Calculated properties

With SOGGA, we obtain for orthorhombic Zr$_{2}$Mo$_{2}$CN$_{3}$ [Imm2] (+1% [010] uniaxial strain) a mean density of states in a window of roughly ±0.2 eV centred on E$_{F}$ of 0.438 states/eV per atom.
Calculations on PbSiC2 [Pmm2] with r²SCAN+rVV10 (remark: doubtful) yield an average Fermi velocity of 7.142 10⁵ m/s.
Calculations on tetragonal Mn$_{2}$Ru$_{3}$Pt$_{2}$Ni$_{3}$ [P4/mmm] with v2-sregTM (remark: doubtful) yield a total magnetic moment per atom of 0.8 μB per atom.
With QSGW, we obtain for tetragonal ordered MgSn$_{0.5}$Ge$_{0.5}$P$_{2}$ [I-4] a calculated minimum direct band gap of 2.458 eV.
Calculations on trigonal Ti$_{5}$Mo [P-3m1] with MACE-MPA-0 (machine-learned potential) yield a heat of formation of 0.0 eV/atom.
With EV93, we obtain for monoclinic CuGaSTe [Cc] a conduction-band effective mass of 0.14 m_0.
Calculations on monoclinic BaIn$_{4}$P$_{2}$ [C2/m] with HSE06 (remark: doubtful: it includes the strain energy of another functional's geometry) yield a heat of formation of -0.3 eV/atom.
Calculations on monoclinic W$_{2}$MoCo$_{2}$Ni$_{7}$ [C2/m] with MS-PBEl yield a mean density of states in a window of roughly ±0.4 eV centred on E$_{F}$ of 0.961 states/eV per atom.